First-principles data

[r2SCAN+rVV10] iron thiophosphate in #12: hole mass (along a) = 2.5 m_e
[r²SCAN] Ti2HfSe in #63: resistivity times mean free path along worst axis = 25.4 ×10⁻¹⁶ Ω m²